* Ba6GeO8 (Fm-3m): PBEsol reciprocal of the direction-averaged inverse hole effective mass 1.077 m_e, Voigt–Reuss–Hill shear modulus 40.04 GPa, E_VRH 103.4 GPa, C11 143.3 GPa, C12 52.40 GPa
* ordered Ge₂.₅Si₁.₅C (R3m, rhombohedral): r2SCAN (remark: without LO-TO splitting) highest phonon wavenumber at q = 0 (without LO–TO splitting) 651 cm⁻¹
* In₂GaTeSe₂ (P3m1, trigonal), -0.8% uniaxial strain parallel to [112̄0]: rVV10 E_strain 0.320 meV/atom, uniaxial normal stress (compression negative) -0.415 GPa
* ZrAuCu2 (Pmm2): rMGGAC electronic density of states near the Fermi level (within about 0.2 eV) 0.509 states/eV per atom, mean magnitude of the group velocity on the Fermi surface 5.076 10⁵ m/s
* geversite (platinum diantimonide): HISS (remark: doubtful) computed direct band gap 0.515 eV [measured: smallest direct gap 0.4 eV]
* ScPtPd₂ (P4/mmm, tetragonal), at 10 gigapascals: r2SCAN lowest Γ-point phonon frequency excluding acoustic modes (imaginary reported as negative) 138.8 cm⁻¹
* BeZn₃S₂Se₂ (Pm, monoclinic): HISS lowest Γ-point phonon frequency excluding acoustic modes (imaginary reported as negative) 62.12 cm⁻¹
* Au₂Ag₃In (P6̄m2, hexagonal): PBEsol formation energy from the elements 0.0 eV atom⁻¹
* InGa₂P₂As (I4̄m2, tetragonal): vdW-DF3-opt2 (remark: doubtful: it includes the strain energy of another functional's geometry) formation energy from the elements -0.3 eV atom⁻¹
* K2NaLiSSe (Pmm2): WC electron effective mass 0.28 m_e
* K₂Na₂TiTe₄ (C222, orthorhombic), (100) plane strained biaxially by -2%: HISS computed direct band gap 2.448 eV, E_strain 1.503 meV/atom, ⟨σ_∥⟩ (tension positive) -0.292 GPa
* Ba₂MgCl₆ (P6̄2m, hexagonal): TASK computed bandgap energy 5.4 eV
* TlNO₃ (thallium(I) nitrate) (R3m, rhombohedral): r2SCAN (remark: doubtful: it relaxed to a cell whose proportions differ from the given one's by over 8%) elastic-constant Debye temperature T_D 144.2 K
* Rb₂ZnO₂ (I4/mmm, tetragonal): PBEsol static k value 7
* FrCsAgInCl₆ (F4̄3m, cubic): PBEsol formation energy from the elements -1.4 eV atom⁻¹
* BaCaPI (R3m, rhombohedral): HSE06 computed direct band gap 2.353 eV
* Ga₄Si₃GeTe₄ (Cm, monoclinic): rVV10 cell volume per atom 28 Å³/atom
* ZrSnSSe₃ (Cm, monoclinic): PET-MAD-S 1.6+D3(BJ) (machine-learned potential) cell volume per atom 25 Å³/atom
* HfZrGe₂O₈ (I4̄m2, tetragonal): HSE06 computed direct band gap 6.291 eV
* BAl₃P₃As (Pmm2, orthorhombic): PBEsol (remark: doubtful) static k value 12
* InAl₂Se₃ (C2/m, monoclinic): rVV10 cell volume per atom 27 Å³/atom
* Cu₂GaSi (P4/mmm, tetragonal): PBEsol (remark: without LO-TO splitting) highest phonon wavenumber at q = 0 (without LO–TO splitting) 251 cm⁻¹
* Sc₄MoWN₈ (F222, orthorhombic): PBEsol electron effective mass 0.36 m_e
* CdGa2O4 (P-42m), +1.2% biaxial strain in the (001) plane: r2SCAN lattice strain perpendicular to the (001) planes -1.157 %